Relaxed structures from a DFT study of these cases:
- solid Sn(C8H16NS2)2(C6H5)2 (C8H16NS2 has SMILES CCCCCCN(C)C(=S)[S-], C6H5 has SMILES [c-]1ccccc1); molecular crystal
- gaseous Sn(C8H16NS2)2(C6H5)2 (C8H16NS2 has SMILES CCCCCCN(C)C(=S)[S-], C6H5 has SMILES [c-]1ccccc1)

They can include metastable forms, forms that only their symmetry keeps from distorting, and reference structures, such as a clean host or a free molecule. Many lattices were held, and may come from another functional.

The crystal (Sn(C8H16NS2)2(C6H5)2), relaxed in rev-vdW-DF2 with the lattice free:
{"group": "C2/c", "cell": {"a": 27.446, "b": 17.514, "c": 18.682, "beta": 96.94}, "sites": [["C", "8f", 0.0093, 0.3792, 0.1292], ["C", "8f", 0.0101, 0.3502, 0.921], ["C", "8f", 0.0139, 0.4509, 0.1619], ["C", "8f", 0.0294, 0.3138, 0.6332], ["C", "8f", 0.0399, 0.0055, 0.604], ["C", "8f", 0.0507, 0.3334, 0.1271], ["C", "8f", 0.0599, 0.477, 0.1926], ["C", "8f", 0.0612, 0.3314, 0.9012], ["C", "8f", 0.0622, 0.2292, 0.2924], ["C", "8f", 0.0714, 0.0907, 0.7921], ["C", "8f", 0.0744, 0.0338, 0.493], ["C", "8f", 0.075, 0.0999, 0.0372], ["C", "8f", 0.0821, 0.3236, 0.6162], ["C", "8f", 0.0826, 0.1683, 0.7869], ["C", "8f", 0.0894, 0.4994, 0.4939], ["C", "8f", 0.092, 0.2873, 0.5448], ["C", "8f", 0.0968, 0.3595, 0.1571], ["C", "8f", 0.1014, 0.4312, 0.1901], ["C", "8f", 0.1044, 0.3682, 0.9479], ["C", "8f", 0.1071, 0.04, 0.8236], ["C", "8f", 0.1141, 0.1969, 0.2999], ["C", "8f", 0.1264, 0.4831, 0.8827], ["C", "8f", 0.1294, 0.1951, 0.8129], ["C", "8f", 0.1307, 0.1105, 0.0508], ["C", "8f", 0.1373, 0.1923, 0.3783], ["C", "8f", 0.1449, 0.1934, 0.0384], ["C", "8f", 0.1539, 0.0671, 0.8499], ["C", "8f", 0.165, 0.1445, 0.8444], ["C", "8f", 0.1685, 0.1326, 0.6513], ["C", "8f", 0.1722, 0.0571, 0.6754], ["C", "8f", 0.189, 0.1588, 0.3873], ["C", "8f", 0.2001, 0.2066, 0.038], ["C", "8f", 0.2105, 0.1784, 0.656], ["C", "8f", 0.2119, 0.1577, 0.466], ["C", "8f", 0.2136, 0.4818, 0.5954], ["C", "8f", 0.2175, 0.0276, 0.7052], ["C", "8f", 0.2219, 0.2134, 0.1756], ["C", "8f", 0.233, 0.178, 0.1047], ["C", "8f", 0.235, 0.3708, 0.5223], ["C", "8f", 0.2405, 0.4265, 0.2903], ["C", "8f", 0.244, 0.3513, 0.3156], ["C", "8f", 0.2454, 0.4958, 0.9814], ["H", "8f", 0.0043, 0.4127, 0.9225], ["H", "8f", 0.007, 0.329, 0.976], ["H", "8f", 0.0188, 0.4861, 0.3355], ["H", "8f", 0.0212, 0.2521, 0.637], ["H", "8f", 0.0262, 0.3379, 0.6874], ["H", "8f", 0.0269, 0.3589, 0.3936], ["H", "8f", 0.0391, 0.1972, 0.3265], ["H", "8f", 0.0439, 0.0731, 0.476], ["H", "8f", 0.0444, 0.2261, 0.2365], ["H", "8f", 0.0471, 0.2768, 0.1021], ["H", "8f", 0.0552, 0.2086, 0.7616], ["H", "8f", 0.0566, 0.1359, 0.074], ["H", "8f", 0.0576, 0.4654, 0.4704], ["H", "8f", 0.0611, 0.1166, 0.9814], ["H", "8f", 0.0624, 0.2897, 0.3088], ["H", "8f", 0.0632, 0.4671, 0.7191], ["H", "8f", 0.0632, 0.3467, 0.8442], ["H", "8f", 0.0665, 0.2689, 0.9043], ["H", "8f", 0.0724, 0.317, 0.4979], ["H", "8f", 0.0787, 0.4644, 0.0372], ["H", "8f", 0.0805, 0.2269, 0.5419], ["H", "8f", 0.0834, 0.0011, 0.4462], ["H", "8f", 0.0914, 0.385, 0.616], ["H", "8f", 0.0991, 0.0211, 0.3266], ["H", "8f", 0.1024, 0.3575, 0.0055], ["H", "8f", 0.1065, 0.068, 0.5154], ["H", "8f", 0.1073, 0.2984, 0.6607], ["H", "8f", 0.1133, 0.1578, 0.4094], ["H", "8f", 0.1139, 0.1395, 0.2749], ["H", "8f", 0.1185, 0.4596, 0.5162], ["H", "8f", 0.1258, 0.2122, 0.9858], ["H", "8f", 0.1292, 0.3235, 0.1546], ["H", "8f", 0.1308, 0.2297, 0.0797], ["H", "8f", 0.1314, 0.2896, 0.5382], ["H", "8f", 0.1327, 0.1556, 0.63], ["H", "8f", 0.1375, 0.233, 0.2692], ["H", "8f", 0.1381, 0.2557, 0.8079], ["H", "8f", 0.1381, 0.2502, 0.4025], ["H", "8f", 0.1392, 0.0218, 0.673], ["H", "8f", 0.1393, 0.3433, 0.9349], ["H", "8f", 0.144, 0.0922, 0.1063], ["H", "8f", 0.1483, 0.0728, 0.014], ["H", "8f", 0.1823, 0.0274, 0.8731], ["H", "8f", 0.1848, 0.1981, 0.1878], ["H", "8f", 0.1882, 0.1004, 0.3645], ["H", "8f", 0.1892, 0.123, 0.4988], ["H", "8f", 0.202, 0.1646, 0.8634], ["H", "8f", 0.2064, 0.2685, 0.0315], ["H", "8f", 0.2076, 0.238, 0.6383], ["H", "8f", 0.2112, 0.3151, 0.313], ["H", "8f", 0.2115, 0.216, 0.4884], ["H", "8f", 0.2117, 0.1788, 0.9897], ["H", "8f", 0.2122, 0.3398, 0.5573], ["H", "8f", 0.2127, 0.1922, 0.355], ["H", "8f", 0.2144, 0.4599, 0.9588], ["H", "8f", 0.2189, 0.3616, 0.4659], ["H", "8f", 0.2198, 0.031, 0.226], ["H", "8f", 0.2242, 0.2763, 0.1741], ["H", "8f", 0.225, 0.0423, 0.9952], ["H", "8f", 0.2284, 0.3104, 0.9029], ["H", "8f", 0.2303, 0.1152, 0.1088], ["H", "8f", 0.2419, 0.0301, 0.5619], ["H", "8f", 0.2481, 0.1936, 0.2212], ["N", "8f", 0.0603, 0.0202, 0.0466], ["N", "8f", 0.1073, 0.4517, 0.939], ["N", "8f", 0.2306, 0.4528, 0.5366], ["S", "8f", 0.0247, 0.06, 0.1686], ["S", "8f", 0.0288, 0.1002, 0.6141], ["S", "8f", 0.1305, 0.4209, 0.3724], ["S", "8f", 0.1479, 0.421, 0.8196], ["S", "8f", 0.1985, 0.4194, 0.6625], ["S", "8f", 0.2064, 0.4224, 0.1049], ["Sn", "4e", 0, 0.0481, 0.75], ["Sn", "8f", 0.1718, 0.4712, 0.2395]]}

A free molecule (28 C, 42 H, 2 N, 4 S and 1 Sn atoms), relaxed in rev-vdW-DF2:
77
pbc="F F F"
H 4.347 -4.38 2.534
H -0.286 6.05 1.838
H 3.186 -4.383 0.328
H 3.944 -2.52 4.143
H -2.14 4.59 1.036
H 1.961 5.068 2.285
H 1.659 -2.524 -0.28
H 2.374 -0.696 3.571
H -1.764 2.157 0.718
H 2.364 2.656 1.907
H 3.744 2.014 -3.09
H 3.84 0.906 -4.504
H 4.47 0.403 -2.901
H -2.149 -1.265 5.442
H -3.943 -1.253 5.336
H -3.011 0.282 5.286
H 4.709 -3.912 -7.178
H 6.282 -4.167 -6.39
H 5.466 -2.6 -6.246
H -7.07 4.616 1.377
H -5.731 5.779 1.513
H -6.426 5.047 2.977
H 1.866 0.4 -5.132
H 0.495 0.155 -4.028
H -3.994 -1.476 1.808
H -4.646 -2.129 3.328
H 4.537 -5.29 -5.043
H 5.179 -3.927 -4.123
H -4.855 3.537 0.785
H -4.218 3.963 2.377
H 1.014 -1.929 -5.223
H 1.267 -2.127 -3.484
H -6.141 -0.387 2.405
H -5.508 0.114 3.976
H 2.684 -4.131 -3.984
H 2.558 -3.915 -5.735
H -6.626 2.117 1.888
H -5.965 2.541 3.472
H 3.507 -1.604 -5.531
H 3.742 -1.851 -3.791
H -4.434 1.057 1.249
H -3.75 1.522 2.807
S 2.932 0.938 -0.571
S -0.467 -0.017 3.712
S 0.347 -0.255 -1.497
S -1.772 -0.777 1.133
C 3.667 -3.567 2.271
C -0.116 4.981 1.688
C 3.018 -3.568 1.035
C 3.44 -2.526 3.173
C -1.155 4.163 1.241
C 1.143 4.431 1.938
C 2.152 -2.525 0.696
C 2.561 -1.49 2.844
C -0.941 2.794 1.053
C 1.366 3.067 1.734
C 1.943 0.382 -1.826
C -1.82 -0.593 2.872
C 1.919 -1.486 1.603
C 0.322 2.246 1.296
N 2.36 0.417 -3.112
N -2.957 -0.916 3.53
C 3.679 0.966 -3.421
C -3.019 -0.778 4.982
C 5.299 -3.688 -6.274
C -6.145 4.848 1.93
C 1.546 -0.117 -4.213
C -4.221 -1.228 2.854
C 4.584 -4.188 -5.017
C -5.146 3.696 1.839
C 1.671 -1.634 -4.385
C -5.219 -0.067 2.924
C 3.163 -3.639 -4.85
C -5.689 2.386 2.412
C 3.095 -2.124 -4.646
C -4.694 1.231 2.309
Sn 0.616 0.13 1.018

A free molecule (28 C, 42 H, 2 N, 4 S and 1 Sn atoms), relaxed in rev-vdW-DF2:
77
pbc="F F F"
H -5.49 0.501 -2.145
H 5.668 -1.678 0.242
H -3.516 -0.265 -3.46
H -5.208 1.171 0.238
H 5.014 0.117 1.843
H 3.958 -2.666 -1.279
H -1.275 -0.335 -2.418
H -2.971 1.062 1.308
H 2.671 0.932 1.915
H 1.611 -1.893 -1.185
H 0.279 5.388 1.066
H 1.451 6.392 0.159
H 2.029 5.133 1.294
H -1.983 -2.856 5.559
H -2.602 -1.327 4.859
H -0.864 -1.5 5.219
H 3.798 0.383 -3.916
H 5.158 -0.48 -3.162
H 5.469 0.907 -4.235
H -4.63 -3.023 -2.501
H -4.908 -4.627 -1.779
H -3.258 -3.969 -1.881
H 1.354 5.88 -2.073
H 1.57 4.192 -2.599
H -1.55 -4.328 2.38
H -1.547 -4.601 4.14
H 4.042 1.031 -1.497
H 5.707 1.548 -1.784
H -3.876 -2.13 -0.28
H -5.525 -2.756 -0.169
H 3.575 5.836 -0.923
H 3.708 5.536 -2.658
H -3.764 -5.162 3.262
H -3.891 -3.743 4.306
H 3.202 2.737 -3.094
H 4.855 3.305 -3.4
H -2.974 -4.248 0.651
H -4.612 -4.913 0.8
H 5.125 4.027 -1.074
H 3.614 3.255 -0.59
H -3.759 -2.289 2.152
H -5.251 -3.191 2.424
S 0.78 2.037 -1.654
S -0.717 -2.452 0.983
S 0.332 2.714 1.225
S -0.717 -0.16 2.904
C -4.504 0.458 -1.677
C 4.635 -1.325 0.277
C -3.398 0.029 -2.415
C -4.346 0.832 -0.343
C 4.269 -0.319 1.172
C 3.677 -1.879 -0.575
C -2.135 -0.019 -1.82
C -3.084 0.775 0.259
C 2.947 0.137 1.215
C 2.354 -1.433 -0.527
C 0.826 3.168 -0.389
C -1.026 -1.84 2.536
C -1.977 0.351 -0.481
C 1.988 -0.422 0.367
N 1.241 4.445 -0.561
N -1.519 -2.602 3.54
C 1.252 5.388 0.555
C -1.757 -2.035 4.866
C 4.792 0.516 -3.458
C -4.312 -3.704 -1.697
C 1.832 4.918 -1.818
C -1.973 -3.982 3.332
C 4.713 1.46 -2.261
C -4.472 -3.058 -0.322
C 3.354 5.093 -1.709
C -3.505 -4.09 3.331
C 4.199 2.85 -2.632
C -4.03 -3.971 0.82
C 4.106 3.788 -1.426
C -4.177 -3.313 2.194
Sn -0.044 0.293 0.473
